{"compound": "adsorbate-free amorphous Al2O3", "system": "one impact of a neutral 25 eV H atom, normal impact, 0.1 Å off the highest Al site, straight-line path 0.10 Å from an Al 0.5 Å beneath the top and 1.69 Å from an O at the top, slab temperature 0 K", "method": "r2SCAN molecular dynamics", "remark": "one trajectory, not a mean; a learned potential made the glass", "greatest depth of the H (below the host's highest atom, negative above it) [Å]": -0.17, "closest approach of the projectile to any Al atom [Å]": 0.69, "closest approach of the projectile to any O atom [Å]": 1.71, "greatest recoil energy of any of the slab's Al atoms [eV]": 3.00, "greatest recoil energy of any of the slab's O atoms [eV]": 0.44}